First-principles data

crystal & symmetry & system & functional & result \\
\hline
Zr2AuC & P63/mmc & - & r2SCAN, harmonic & lowest optical phonon frequency ω$_{opt}$(Γ) in r2SCAN (< 0 if imaginary) 38 1/cm; highest Γ-point phonon frequency without LO-TO splitting (r2SCAN) 507 1/cm; lowest wavenumber of the cell-doubling phonons calculated with r2SCAN (negative if imaginary) 23 1/cm; r2SCAN most negative phonon frequency (0 if no imaginary modes) 0 1/cm; highest r2SCAN phonon frequency 558 1/cm; ⟨ω$_{ph}$⟩ (r2SCAN) 232 1/cm \\
YAgZnAs2 & P3m1 & - & hybrid DFT (HSE06) & atomic volume 21.2 Å³ per atom \\
B$_{24}$Ba$_{70}$K$_{3}$O$_{72}$P$_{23}$ & P$\bar{3}$m1, #164 & - & DFT (r2SCAN) & atomic volume 22.6 Å³ per atom \\
Rb$_{2}$LiAlAs$_{2}$ & Ibam & - & hybrid DFT (HSE06) & calculated energy gap 2.13 eV \\
Br$_{6}$HfIn$_{2}$ & Fm$\bar{3}$m, #225 & - & HSE06 with spin-orbit coupling & calculated energy gap 3.82 eV \\
Re$_{5}$WZr$_{3}$(11$\bar{2}$0) surface & R$\bar{3}$m, #166 & - & DFT (r2SCAN) & vacuum work function 4.30 eV \\
Ag$_{3}$CdGa$_{2}$Te$_{6}$ & Pm, #6 & - & OFR2 & formation energy from the elements -0.23 eV/atom \\
N$_{5}$Zr$_{8}$(100) surface & P$\bar{4}$m2, #115 & - & DFT (r2SCAN) & specific surface energy 1.66 J m-2 \\
Ir$_{8}$K$_{15}$O$_{30}$Sc$_{7}$ & C2/m, #12 & - & hybrid DFT (HSE06) & calculated direct gap E$_{g}$^dir 3.68 eV; calculated fundamental gap including spin–orbit effects 3.52 eV; density 6.16 g/cc; formation energy ΔE$_{cp}$ relative to the most competing phases 26 meV/atom \\
CaLaAlHfO6 & Pc & - & DFT (r2SCAN) & formation energy from the elements -3.59 eV/atom \\
CaMg$_{4}$N$_{4}$Zn & P$\bar{3}$1m, #162 & - & DFT (r2SCAN) & atomic volume 13.1 Å³ per atom \\
As$_{3}$BiO$_{6}$ & Pc, #7 & Ge$_{\mathrm{As}}$ & derived from HSE06, and from the study of a defect (r2SCAN+rVV10, against HSE06's band edges) & energy separation between the dopant's acceptor level and the closer band edge 1.96 eV \\